DFT results

1. amorphous InGaZnO4 with a surface OH density of 6.9 nm⁻², band of the antisymmetric Si-O stretch of O bonded to C and Si (mixed with the O-C stretch of CH2 bonded to C and O; skeletal bend at Si bonded to four O; one mode per cell) at the reacting site after the step O-H* + Si(OEt)4 → O-Si(OEt)3* + EtOH, simulation cell of 1.2 nm²: DFT-PBEsol (remark: such values missed their lab check in r2SCAN+rVV10; one small patch, and a learned potential made the glass; the product may have lower forms) harmonic vibrational wavenumber ν̃ 753 cm^-1
2. β-Si3N4(0001) functionalized with NH2 at 6.0/nm² and NH at 6.0/nm², band of the scissor of NH2 bonded to Hf and Si (mixed with the scissor of NH2 bonded to Hf; 3 modes per cell) at the reacting site after the step N-HfCl2(NH2)* + NH3 → N-HfCl(NH2)2* + HCl (earlier: HfCl4 binds at N-H and loses Cl as HCl, then NH3 replaces the grafted group's Cl with NH2, releasing HCl), simulation cell of 1.5 nm²: r²SCAN+rVV10 (remark: such values missed their lab check in r2SCAN+rVV10; the product may have lower forms) intensity-weighted band centre (harmonic) 1573 cm^-1, ν̃_harm with H replaced by ²H 1167 cm^-1
3. cassiterite (tin dioxide), complex formed by a Ga dopant on a Sn site and a N dopant on an O site (Ga_{Sn}–N_{O}), charge +4, C1 symmetry, local vibrational mode: the 3rd highest of 4 found about its light atoms: RPBE at r²SCAN's lattice (remark: its lab check passed, but had no case like this; may lie within the host's longitudinal optical band) ω_harm 799 cm^-1
4. wurtzite GaN [P63mc], P on N's site next to interstitial Be, charge +2, Cs symmetry, local vibrational mode: the highest of 6: DFT-r2SCAN ω_harm 792 cm^-1
5. α-cristobalite SiO2(101) surface with 4.9 single silanol groups per nm², band of the bend of OH bonded to Al and Hf (one mode per cell) at the reacting site after the step Hf-O-H* + AlMe3 → Hf-O-AlMe2* + CH4 (earlier: HfCl4 binds at O-H and loses Cl as HCl, then H2O replaces the grafted group's Cl with OH, releasing HCl (three times)), simulation cell of 1.6 nm²: rev-vdW-DF2 (remark: such values missed their lab check in r2SCAN+rVV10; the product may have lower forms) harmonic vibrational wavenumber ν̃ 773 cm^-1
6. alpha-Al2O3 [R-3c], Ge on Al's site next to Si on Al's site, charge -2, C3 symmetry, local vibrational mode: the 2nd highest of 2: RPBE at r²SCAN's lattice (remark: its lab check passed, but had no case like this; may lie within the host's longitudinal optical band) ω_harm 892 cm^-1
7. HfSiO4 [I41/amd], P on Si's site next to Ti on Hf's site, charge 0, C2v symmetry, local vibrational mode: the highest of 2: HSE06 at r²SCAN's lattice (remark: its lab check passed, but had no case like this; may lie within the host's longitudinal optical band) ω_harm 1147 cm^-1
8. silicon (001) (clean, 2x1 reconstruction), band of the bend of SiH bonded to C and two Si (mixed with the C-Si stretch of SiH bonded to C and two Cl; skeletal bend at C bonded to four Si; the higher in wavenumber of 2 such; one mode per cell) at the reacting site after the step SiH2Cl2(g) → SiHCl2* + H* (at the two atoms of one dimer (bare Si and bare C)), simulation cell of 2.4 nm²: rev-vdW-DF2 (remark: the product may have lower forms) harmonic vibrational wavenumber ν̃ 714 cm^-1
9. zinc-blende GaAs [F-43m], B on Ga's site next to O on As's site, charge +1, Cs symmetry, local vibrational mode: the highest of 4, mainly a stretch of O-B: PBEsol at r²SCAN's lattice (remark: the structure may be metastable in r2SCAN) harmonic wavenumber for a supercell of 64 lattice sites with single-k-point sampling 1278 cm^-1
10. 4H-SiC(0001) passivated with one OH group per surface silicon, band of the Si-O stretch of OH bonded to Si (mixed with the motion of the slab's own bonds; bend of OH bonded to Si; 7 modes per cell) at the reacting site after the step O-H* + MoO2Cl2 → O-MoO2Cl* + HCl, simulation cell of 1.0 nm²: rev-vdW-DF2 (remark: an idealized termination; the product may have lower forms) intensity-weighted band centre (harmonic) 851 cm^-1
11. adsorbate-free Cu(111), band of the C-C stretch of CH bonded to two C (mixed with the C-C stretch of CH bonded to two C and Cu; bend of CH bonded to two C and Cu; one mode per cell) at the reacting site after the step RuCp2 → Ru(C5H5)* + C5H5*, simulation cell of 0.9 nm²: rev-vdW-DF2 (remark: such values missed their lab check in r2SCAN+rVV10; the product may have lower forms) harmonic vibrational wavenumber ν̃ 1315 cm^-1
12. adsorbate-free Ir(111), gain peak (mostly the C-C stretch of CH bonded to two C and Ru) in the infrared difference spectrum (after less before, reacting groups only, field normal to the surface, 20 cm-1 line width) of the step RuCp2 → Ru(C5H5)* + C5H5*, simulation cell of 1.0 nm²: r²SCAN+rVV10 (remark: such values missed their lab check in r2SCAN+rVV10; the product may have lower forms) harmonic vibrational wavenumber ν̃ 1128 cm^-1